Within r²SCAN+rVV10, Pt(MeCp)Me3 adsorbed on bare Rh(111) (coverage 1.01 per nm², intact) (remark: partly dissociated, with a bond stretched by over 18%) is found to have a closest bonding distance of adsorbate Pt to surface Rh of 2.61 angstrom, a closest bonding distance of adsorbate C to surface Rh of 2.07 angstrom, a closest bonding distance of adsorbate H to surface Rh of 1.90 angstrom, a largest change in d(Pt–C) from the free to the adsorbed molecule of 1.976 angstrom, a largest Δr(C–C) upon adsorption of 0.090 angstrom and a largest change in d(C–H) from the free to the adsorbed molecule of 0.052 angstrom.